When NbRbSe4Tl2 (space group I-42m, no. 121) (at 3 GPa) is calculated with hybrid DFT (HSE06) (remark: without LO-TO splitting), the highest optical phonon frequency at Γ is 325 1/cm.
We ran PET-MAD-S 1.6 (machine-learned potential) on YTiNb2Ge2 (space group P4mm) and found that its wavenumber of the lowest-lying optical phonon at the Brillouin zone centre (negative if imaginary) is 111.7 1/cm.
We ran DFT (PBEsol) on BiNbOs (space group F-43m, no. 216) (remark: doubtful) and found that its average ε∞ is 25.35, its average κL at room temperature is 13.27 W/(m·K), its average lattice thermal conductivity of the isotopically pure crystal at room temperature is 13.32 W/(m·K) and its zero-frequency electronic refractive index (directional average) is 5.035.
We ran optPBE-vdW on CGe11 (space group P3m1, no. 156) and found that its formation energy per atom is 0.25 eV per atom.
We ran hybrid DFT (HSE06) on As2Ga3InP2 (space group R3m, no. 160) (under +3.38% shear between [0001] and [1-100]) (remark: without LO-TO splitting) and found that its highest optical phonon frequency at Γ is 368 1/cm.
When Al9Pt2Sr (space group P6/mmm, no. 191) is calculated with hybrid DFT (HSE06), the density of states within about 0.4 eV of the Fermi energy is 0.287 states/eV per atom.
When Au3Ag2In (space group P-6m2) (+1.5% shear strain between [11-20] and [0001]) is calculated with hybrid DFT (HSE06), the calculated band gap Eg is 0.00 eV.
We ran PET-OMAD-S (machine-learned potential) on AgAu3P2Sb2Sr4 (space group Imm2, no. 44) and found that its atomic volume is 25.0 Å3/atom.
When BNbO4 (space group F-43m, no. 216) ((001) in-plane biaxial strain of +2%, no out-of-plane cell relaxation) is calculated with DFT (PBEsol), the total (electronic + ionic) dielectric constant is 6.0.
We ran DFT (PBEsol) on IrAg2CuAl4 (space group P3m1) and found that its density of states within about 0.2 eV of the Fermi energy is 0.234 states/eV per atom.
When Ta2NbN3 (space group P-62c) is calculated with DFT (PBEsol), the atomic volume is 11.2 Å3/atom.
We ran hybrid DFT (HSE06) on NiPtF6 (space group R-3) (+1.5% biaxial strain in the (10-10) plane) (remark: without LO-TO splitting) and found that its highest optical phonon frequency at Γ is 638 1/cm.
When AgCuSe3Si (space group P21, no. 4) is calculated with r2SCAN+D4, the me* is 0.14 m_e.
We ran DFT (PBEsol) on CaHfN2 (space group R-3m, no. 166) and found that its atomic volume is 15.7 Å3/atom.
We ran DFT (r2SCAN) on CoNiSi2Zr (space group I-4m2, no. 119) (-2% [001] uniaxial strain) and found that its a is 3.787 Å, its cell parameter along the c axis is 9.398 Å, its ρ is 6.531 g/cm^3, its mean nearest-neighbor separation is 2.373 Å, its shortest bond length from Ni to its first coordination sphere is 2.237 Å and its longest Ni–X distance (X = first-shell neighbor) is 2.237 Å.
We ran PET-MAD-S 1.6 (machine-learned potential) on CdLa2N2 (space group I4/mmm, no. 139) (remark: doubtful: it relaxed to a cell whose proportions differ from the given one's by over 8%; without LO-TO splitting) and found that its highest optical phonon frequency at Γ is 356 1/cm.
We ran DFT (PBEsol) on GeMg2N4Pb (space group Pmn21, no. 31) and found that its me* is 0.13 m_e.
We ran DFT (LDA) on BaSiSr (space group F-43m, no. 216) (remark: without LO-TO splitting) and found that its highest optical phonon frequency at Γ is 173 1/cm.
We ran TASK on Br3SbSr3 (space group Pm-3m, no. 221) and found that its me* is 0.44 m_e.
When SeSr3Te2 (space group C2/m, no. 12) is calculated with r2SCAN+SOC, the atomic volume is 35.3 Å3/atom.
When strontium dibromide (SrBr2) (space group Fm-3m, no. 225) (lattice fixed to that of BaBr2) is calculated with hybrid DFT (HSE06) (remark: without LO-TO splitting), the highest optical phonon frequency at Γ is 89 1/cm.
We ran hybrid DFT (HSE06) on AgSn2 (space group Fm-3m, no. 225) and found that its calculated band gap Eg is 0.00 eV.
We ran r2SCAN+rVV10 on Co2YZn3 (space group Cmmm, no. 65) and found that its density of states within about 0.2 eV of the Fermi energy is 0.486 states/eV per atom, its spin polarization ratio near the Fermi energy is -4.44 % and its maximum local spin moment is 1.536 μB.
When Cs3Li2Br5 (space group Imm2) is calculated with DFT (PBEsol), the total (electronic + ionic) dielectric constant is 7.6.
We ran hybrid DFT (HSE06) on Al6Y2Zn (space group C2/m, no. 12) and found that its calculated band gap Eg is 0.00 eV.
We ran DFT (r2SCAN) on CuAu-ordered CuInS2 (space group P-4m2) (+1.5% biaxial strain in the (110) plane) and found that its strain energy Es is 2.082 meV atom⁻¹ and its mean in-plane normal stress in the tension-positive convention is 1.041 GPa.
We ran hybrid DFT (HSE06) on Ag2NiPd5 (space group P2/m, no. 10) and found that its atomic volume is 15.3 Å3/atom.
When YOF (space group Pnma) is calculated with HSE06+BSE, the EB of the lowest-lying direct exciton is 0.857 eV, the energy of the first bright exciton is 6.550 eV and the 589 nm refractive index with excitonic contributions included is 1.867. In the lab, YOF (orthorhombic) shows a refractive index of 1.76 (at 589 nm).
When Ni3Sr2 (space group Immm, no. 71) is calculated with DFT (PBEsol), the compression modulus is 60 GPa.
We ran DFT (PBEsol) on Au2SnSrZn (space group I-4m2, no. 119) and found that its atomic volume is 22.7 Å3/atom.
When AlGa3P3Sb (space group R3m, no. 160) (lattice fixed to that of Ga3AlP3As) is calculated with PET-OMat-S (machine-learned potential), the wavenumber of the lowest-lying optical phonon at the Brillouin zone centre (negative if imaginary) is 40.26 1/cm.
We ran MACE-MPA-0 (machine-learned potential) on NaSbTe2Zr2 (space group R-3m, no. 166) and found that its formation energy per atom is -0.85 eV per atom.